{"formula": "TaTi2SiC4", "sg": "P3m1, #156", "case": "-0.8% uniaxial strain along [0001]", "xc": "LDA", "atomic volume [Å³/atom]": 12.3}
{"formula": "ordered Sn0.25Si0.25Ge0.5", "sg": "P3m1, #156", "case": "at 3 GPa", "xc": "r²SCAN", "atomic volume [Å³/atom]": 23.9}
{"formula": "Mg3ZnAl3Ge2", "sg": "P-62m, #189", "xc": "PET-MAD-S 1.6 (machine-learned potential)", "atomic volume [Å³/atom]": 17.8}
{"formula": "LaSb2O4I", "sg": "P4/mmm, #123", "xc": "PBEsol", "atomic volume [Å³/atom]": 17.8}
{"formula": "BaMnNiAs2", "sg": "F222, #22", "xc": "SevenNet-l3i5 (machine-learned potential)", "atomic volume [Å³/atom]": 21.1}
{"formula": "Pt5InGa", "sg": "P4/mmm", "xc": "PBEsol", "atomic volume [Å³/atom]": 16.1}
{"formula": "CoNiGeSi3", "sg": "R3m, #160", "case": "-0.8% uniaxial strain along [0001]", "xc": "vdW-DF-C09", "atomic volume [Å³/atom]": 13.5}
{"formula": "ordered Sc0.25Ga0.25Al0.5N", "sg": "R3m, #160", "xc": "SOGGA", "atomic volume [Å³/atom]": 11.6}
{"formula": "Cd3Zn3SeTe5", "sg": "P3m1", "case": "at 0.5 GPa", "xc": "r²SCAN", "atomic volume [Å³/atom]": 30.5}
{"formula": "SnGe2SSeTe", "sg": "Cm, #8", "xc": "MACE-MPA-0 (machine-learned potential)", "atomic volume [Å³/atom]": 26.7}
{"formula": "CaPd2AsP3", "sg": "Imm2, #44", "xc": "HSE12", "atomic volume [Å³/atom]": 19.7}
{"formula": "TiZrTaSe6", "sg": "P3m1, #156", "case": "-0.75% biaxial strain in the (0001) plane", "xc": "rVV10", "atomic volume [Å³/atom]": 23.4}
{"formula": "Ru2Al3", "sg": "I4/mmm, #139", "case": "-1% uniaxial strain along [100]", "xc": "PET-OMat-S (machine-learned potential)", "atomic volume [Å³/atom]": 13.8}
{"formula": "Sn2PbSSeTe", "sg": "I4mm", "xc": "r2SCAN+SOC", "atomic volume [Å³/atom]": 29.2}
{"formula": "ScMnFe4", "sg": "F-43m, #216", "xc": "HSE06", "atomic volume [Å³/atom]": 15.2}
{"formula": "Hf2NbRh6Zn3", "sg": "Immm", "case": "-2.25% uniaxial strain along [010]", "xc": "MACE-MPA-0 (machine-learned potential)", "atomic volume [Å³/atom]": 15.2}